[scalar-relativistic MP2] free pair of neutral carbon and sodium atoms, head-on approach along the lowest potential curve found, at the stated c.m. energy (remark: not checked against measurements): closest-approach distance at 1 eV = 1.580 angstrom, closest-approach distance at 3 eV = 1.464 angstrom, closest-approach distance at 10 eV = 1.186 angstrom, closest-approach distance at 30 eV = 0.878 angstrom, closest-approach distance at 100 eV = 0.620 angstrom, closest-approach distance at 300 eV = 0.4348 angstrom
[B3LYP-D4/C-PCM] the aqueous cleavage of the Si-O bond of Si(OSiH3)(OH)2-OSiH3 (a cluster model of SiO2) by H2PO4⁻, 3 further explicit waters, etchant at 1 mol/L, associative path (remark: this method missed its lab check): Gibbs free energy increase at 25 °C between the two points that define the ωB97M-V barrier = 59.8 kJ/mol